Calculated properties

[r²SCAN] Pu2P3N7 in P21212: mean Bader basin volume (Pu) = 17.8 Å³, mean Bader basin volume (P) = 3.6 Å³, mean Bader basin volume (N) = 13.9 Å³